Calculated properties

HfRh3 in Pm-3m, (111) surface, 4.5 Å film by GGA-PBE => γ$_{surf}$ 2.07 J m-2
CuPt-ordered In$_{0.5}$Al$_{0.5}$P(11$\bar{2}$0) surface, 4.0 Å film by LDA (remark: doubtful: it includes the strain energy of another functional's geometry) => γ$_{surf}$ 0.76 J m-2
InAlO3 in P63/mmc, (10-10) surface, 11.3 Å film by r²SCAN => γ$_{surf}$ 1.17 J m-2
VO$_2$(R), (100) facet, 6.9 Å film by LDA (remark: doubtful: it includes the strain energy of another functional's geometry) => γ$_{surf}$ 1.12 J m-2
NiCu$_6$(100) surface in C2/m, No. 12, 12.6 Å film by MS2 (remark: doubtful: it includes the strain energy of another functional's geometry) => γ$_{surf}$ 1.94 J m-2
WP$_2$(100) surface in C2/m, No. 12, 14.8 Å film by MACE-MPA-0 (machine-learned potential) => γ$_{surf}$ 1.61 J m-2
LiGaO$_2$(001) surface in P4$_1$2$_1$2, No. 92, 4.8 Å film by SevenNet-l3i5 (machine-learned potential) => γ$_{surf}$ 1.30 J m-2
CuInS$_2$(11$\bar{2}$0) surface in P6$_3$/mmc, No. 194, 9.8 Å film by GGA-PBE => γ$_{surf}$ 0.30 J m-2
ordered Hf$_{0.5}$Zr$_{0.5}$O$_2$(010) surface in P2$_1$/m, No. 11, 3.6 Å film by GGA-PBE (remark: doubtful: it includes the strain energy of another functional's geometry) => γ$_{surf}$ 0.80 J m-2
Na$_2$LiSn(10$\bar{1}$0) surface in P6$_3$/mmc, No. 194, 4.3 Å film by LDA => γ$_{surf}$ 0.62 J m-2
FeB-type YNi in Pnma, (001) surface, 5.4 Å film by MACE-MPA-0 (machine-learned potential) => γ$_{surf}$ 1.14 J m-2
TaNbO5 in Cm, (010) surface, 9.6 Å film by AM05 (remark: doubtful: it includes the strain energy of another functional's geometry) => γ$_{surf}$ 0.78 J m-2
CoAgAl(100) surface in I4mm, No. 107, 7.3 Å film by GGA-PBE => γ$_{surf}$ 1.80 J m-2
wurtzite ZnS(10$\bar{1}$0) surface, 6.5 Å film by revPBE+D3 => γ$_{surf}$ 0.73 J m-2
InAlNSb(11$\bar{2}$0) surface in P3m1, No. 156, 3.9 Å film by GGA-PBE => γ$_{surf}$ 0.14 J m-2
fcc Ru(001) surface, 7.5 Å film by CHGNet 0.3.0 (machine-learned potential) => γ$_{surf}$ 1.99 J m-2
PtAl$_4$(110) surface in I4/m, No. 87, 8.8 Å film by PET-OMAD-S (machine-learned potential) => γ$_{surf}$ 0.81 J m-2
CaF2-type NiSi$_2$(111) surface, 15.6 Å film by vdW-DF-cx => γ$_{surf}$ 1.40 J m-2
ferroelectric orthorhombic ZrO$_2$(100) surface, 7.9 Å film by GGA-PBE (remark: doubtful: it includes the strain energy of another functional's geometry) => γ$_{surf}$ 1.07 J m-2 [experiment: ZrO2 (amorphous): mean surface energy 0.5 J/m² (surface in air, drop solution calorimetry)]
MoNiSi(110) surface in F$\bar{4}$3m, No. 216, 9.9 Å film by GGA-PBE => γ$_{surf}$ 1.74 J m-2
half-Heusler TaFeSb in F-43m, (110) surface, 4.2 Å film by PET-OMat-S (machine-learned potential) => γ$_{surf}$ 1.77 J m-2
HfNbO₄(001) slab in P2₁/c, no. 14, 5.3 Å film by LDA (remark: doubtful: it includes the strain energy of another functional's geometry) => γ$_{surf}$ 1.39 J m-2
InAl$_2$Sb$_3$(100) surface in Imm2, No. 44, 4.4 Å film by r²SCAN => γ$_{surf}$ 0.48 J m-2
TiMoAl$_6$(010) surface in C2/m, No. 12, 3.8 Å film by GGA-PBE => γ$_{surf}$ 1.85 J m-2